Calculated properties

In experiments on KF (Fm-3m), the ionisation energy is 10.44 eV (photoelectric threshold). According to PBE+D3(BJ), the (110) face of carobbiite (KF) (d_slab = 5.6 Å) has an ionization potential of 5.45 eV.